At the PBEsol on HSE06 geometries level, Hf-site Zr neighboring Hf-site Zr in monoclinic HfO2 (P21/c, #14) (charge -1, spin 1/2, about C1 symmetry, nucleus: Zr with 7 O at 2.09 to 2.30 Å, part of the defect and with the most spin) shows a net spin on the atom (in its Voronoi cell) of 0.257 electrons. At the r2SCAN on HSE06 geometries level, Hf on Si's site next to Si on N's site in β-Si3N4 (P63/m) (charge 0, spin 1/2, on the N site with 3 Si at a mean 1.74 Å, about C1 symmetry, nucleus: Si with 1 N at 2.03 Å and 2 Si at 2.34 to 2.35 Å, part of the defect and with the most spin) shows a net spin on the atom (in its Voronoi cell) of 0.414 electrons. According to HSE06, Ca on Sn's site in rutile SnO2 (P42/mnm) (charge -1, spin 1/2, about Cs symmetry, nucleus: Sn with 6 O at 1.99 to 2.12 Å, 2.12 Å from the atom with the most spin) has a net spin on the atom (in its Voronoi cell) of -0.006 electrons, a net s spin on the atom (in its PAW sphere) of -0.003 electrons, a net p spin on the atom (in its PAW sphere) of -0.007 electrons, a net d spin on the atom (in its PAW sphere) of -0.003 electrons and a net f spin on the atom (in its PAW sphere) of 0.001 electrons. According to HSE06, C on O's site next to Ti on Zr's site in monoclinic ZrO2 (P21/c) (charge +1, spin 1/2, on the O site with 3 Zr at a mean 2.09 Å, about C1 symmetry, nucleus: Zr with 6 O at 2.04 to 2.28 Å and 1 C at 2.69 Å, 2.69 Å from the atom with the most spin) (remark: this charge is never the stable one) has a net spin on the atom (in its Voronoi cell) of 0.019 electrons, a net s spin on the atom (in its PAW sphere) of 0.002 electrons, a net p spin on the atom (in its PAW sphere) of 0.001 electrons, a net d spin on the atom (in its PAW sphere) of 0.008 electrons and a net f spin on the atom (in its PAW sphere) of 0.001 electrons. At the r2SCAN on HSE06 geometries level, Cu on Si's site in 3C-SiC (F-43m) (3C polytype, charge -1, spin 1, about C3v symmetry, nucleus: Cu with 4 C at 1.99 to 2.02 Å, part of the defect and with the most spin) shows a net spin on the atom (in its Voronoi cell) of 0.570 electrons. At the HSE06 level, Mg-site Pd in cubic MgO (Fm-3m, #225) (charge 0, spin 1, about Oh symmetry, nucleus: Pd with 6 O at 2.20 Å, part of the defect and with the most spin) shows a net spin on the atom (in its Voronoi cell) of 1.364 electrons, a net s spin on the atom (in its PAW sphere) of -0.003 electrons, a net p spin on the atom (in its PAW sphere) of -0.006 electrons and a net d spin on the atom (in its PAW sphere) of 1.373 electrons. According to r2SCAN on HSE06 geometries, Fe on Hf's site in HfZrO4 (Pc) (polar orthorhombic phase, Hf and Zr in alternate (001) planes, charge +1, spin 5/2, about C1 symmetry, nucleus: Fe with 6 O at 1.86 to 2.16 Å, part of the defect and with the most spin) (remark: a lower, rearranged state exists) has a net spin on the atom (in its Voronoi cell) of 3.485 electrons. According to PBEsol on HSE06 geometries, Al on Si's site next to interstitial Na in α-quartz SiO2 (P3221) (charge +1, spin 1/2, about C1 symmetry, nucleus: Si with 4 O at 1.59 to 1.68 Å, 1.68 Å from the atom with the most spin) (remark: HSE06, which gave the structure, may spread the hole too far) has a net spin on the atom (in its Voronoi cell) of -0.006 electrons. According to HSE06, an interstitial vanadium atom in zinc-blende GeSi (F-43m, #216) (an ordered alloy, charge +1, spin 2, about Td symmetry, nucleus: Si with 4 Ge at 2.40 Å, 4.62 Å from the atom with the most spin, mean of 12 alike) (remark: the ground state is unsure; a mean over unlike nuclei or directions) has a net spin on the atom (in its Voronoi cell) of 0.005 electrons, a net s spin on the atom (in its PAW sphere) of 0.001 electrons, a net p spin on the atom (in its PAW sphere) of -0.002 electrons and a net d spin on the atom (in its PAW sphere) of 0.001 electrons. According to DD-PBE0 on HSE06 geometries, F on O's site next to Hf on La's site in hexagonal La2O3 (P-3m1) (charge -1, spin 1/2, on the O site with 6 La at a mean 2.73 Å, about C1 symmetry, nucleus: La with 7 O at 2.39 to 2.99 Å, 3.75 Å from the atom with the most spin) (remark: the cell is far too small for this state) has a net spin on the atom (in its Voronoi cell) of 0.115 electrons. At the HSE06 level, Hf-site Y neighboring Si-site P in zircon-type HfO4Si (charge -1, spin 1/2, about C1 symmetry, nucleus: Si with 4 O at 1.62 to 1.63 Å, 5.47 Å from the atom with the most spin) (remark: this charge is never the stable one) shows a net spin on the atom (in its Voronoi cell) of 0.001 electrons. At the r2SCAN on HSE06 geometries level, In on Ga's site next to Zn on Ga's site in β-Ga2O3 (C2/m) (charge 0, spin 1/2, on the Ga site with 4 O at a mean 1.84 Å and the Ga site with 6 O at a mean 2.00 Å, about Cs symmetry, nucleus: Ga with 4 O at 1.83 to 1.87 Å, 4.44 Å from the atom with the most spin, mean of 2 alike) shows a net spin on the atom (in its Voronoi cell) of 0.000 electrons. At the r2SCAN on HSE06 geometries level, Al-site Zr neighboring Al-site Zr in corundum (Al2O3) (charge +1, spin 1/2, about D3 symmetry, nucleus: O with 3 Al at 1.85 to 2.00 Å and 1 Zr at 2.02 Å, 2.02 Å from the atom with the most spin, mean of 6 alike) shows a net spin on the atom (in its Voronoi cell) of 0.017 electrons. At the PBEsol on HSE06 geometries level, a vacancy of Ge next to interstitial F in diamond-cubic Ge (Fd-3m) (at the measured lattice, charge 0, spin 1/2, about Cs symmetry, nucleus: Ge with 4 Ge at 2.44 to 2.47 Å, 6.08 Å from the atom with the most spin, mean of 2 alike) (remark: sensitive to the k-mesh) shows a net spin on the atom (in its Voronoi cell) of 0.016 electrons. According to DD-PBE0 on HSE06 geometries, Bi on Si's site next to S on Si's site in diamond cubic Si (Fd-3m) (charge 0, spin 1/2, about Cs symmetry, nucleus: Si with 4 Si at 2.35 to 2.37 Å, 3.73 Å from the atom with the most spin, mean of 2 alike) (remark: probably depends on the cell's size) has a net spin on the atom (in its Voronoi cell) of 0.015 electrons. At the HSE06 level, Ga-site Tc in zinc-blende GaP (charge -1, spin 1/2, about C3v symmetry, nucleus: P with 1 Tc at 2.33 Å and 3 Ga at 2.34 Å, 2.33 Å from the atom with the most spin) shows a net spin on the atom (in its Voronoi cell) of 0.068 electrons, a net s spin on the atom (in its PAW sphere) of 0.002 electrons, a net p spin on the atom (in its PAW sphere) of 0.017 electrons and a net d spin on the atom (in its PAW sphere) of 0.003 electrons. At the r2SCAN on HSE06 geometries level, B on C's site next to interstitial C in C (Fd-3m) (charge 0, spin 1/2, about Cs symmetry, nucleus: C with 4 C at 1.44 to 1.58 Å, 2.2 Å from the atom with the most spin, mean of 2 alike) shows a net spin on the atom (in its Voronoi cell) of 0.048 electrons.